With DFT-LDA, we obtain for Sr6PbSnO2 [P4/mmm] (-1% uniaxial strain along [100]) a lattice constant c of 10.11 angstrom, a density ρ of 5.749 g/cm³, an average nearest-neighbour interatomic distance of 2.720 angstrom, a shortest O–X distance (X in the first shell) of 2.498 angstrom, a maximum first-shell O–neighbour separation r_max of 2.531 angstrom and a mean transverse strain ε_trans of 0.205 %. Calculations on lutetium orthoniobate (LuNbO₄) [P-4m2, no. 115] (at 5 GPa) with DFT (PBEsol) (remark: doubtful) yield a lattice constant c of 5.171 angstrom. Calculations on PbBaZr₂O₆ [P4/mmm, no. 123] (-2% uniaxial strain along [100]) with r2SCAN meta-GGA yield a lattice constant c of 8.401 angstrom, a density ρ of 7.140 g/cm³, an average nearest-neighbour interatomic distance of 2.246 angstrom, a shortest Zr–X distance (X in the first shell) of 2.051 angstrom, a maximum first-shell Zr–neighbour separation r_max of 2.121 angstrom and a mean transverse strain ε_trans of 0.462 %. Calculations on FeNiO3 [R-3] (+1% biaxial strain in the (10-10) plane) with DFT (PBE) yield a lattice constant c of 13.54 angstrom, a density ρ of 5.832 g/cm³, an average nearest-neighbour interatomic distance of 1.895 angstrom, a shortest Fe–X distance (X in the first shell) of 1.876 angstrom, a maximum first-shell Fe–neighbour separation r_max of 1.941 angstrom and a strain component in the direction normal to (10-10) of -0.829 %. With r2SCAN meta-GGA, we obtain for Hf2CN [R-3m] (+2% biaxial strain in the (11-20) plane) a lattice constant c of 16.18 angstrom, a density ρ of 12.89 g/cm³, an average nearest-neighbour interatomic distance of 2.293 angstrom, a shortest C–X distance (X in the first shell) of 2.287 angstrom, a maximum first-shell C–neighbour separation r_max of 2.311 angstrom and a strain component in the direction normal to (11-20) of -0.964 %. With DFT (PBE), we obtain for rutile-type zirconium oxide (-1.2% biaxial strain in the (100) plane) a lattice constant c of 3.227 angstrom, a density ρ of 5.260 g/cm³, an average nearest-neighbour interatomic distance of 2.106 angstrom, a shortest O–X distance (X in the first shell) of 2.106 angstrom, a maximum first-shell O–neighbour separation r_max of 2.120 angstrom and a strain component in the direction normal to (100) of 1.524 %. In the lab, unstrained ZrO2 (phase not stated) shows a density of 5.8 g/cm³ (ceramic, 298 K). Calculations on GaBN₂ [P-6m2, no. 187] with r2SCAN+rVV10 (remark: doubtful: two programs disagree under rev-vdW-DF2) yield a lattice constant c of 6.749 angstrom. With rVV10, we obtain for CdGe₂SnO₅ [P3m1, no. 156] (remark: doubtful) a lattice constant c of 13.87 angstrom and an average of the 3 shortest interatomic distances from the Cd site of 2.084 angstrom.